{"compound": "bare (0001) face of ruthenium", "system": "reaction [C6H5N]H* + Ru(dmpd)2 → [C6H5N]Ru(dmpd)* + Hdmpd (Ru(dmpd)2 = bis(2,4-dimethylpentadienyl)ruthenium) at a full inhibitor layer of aniline (bound by aniline → C6H6N* + ½ H2; 1.9 per nm²), 1.57 nm² cell, gas at 10 Pa", "method": "transition-state theory on optB88-vdW//r2SCAN+rVV10", "remark": "not checked against measurements; a spectator ligand has slipped on or left its metal; with estimated vibrations", "log10 of the first-order rate constant for reaction of the adsorbed species, in s⁻¹, at 250 °C": -6.9}
{"compound": "the gas-phase dissociation PH2(CF3) → PH2 + CF3", "method": "ωB97M-V//ωB97X-D3(BJ)", "remark": "not checked against measurements", "D_0 [eV]": 3.16}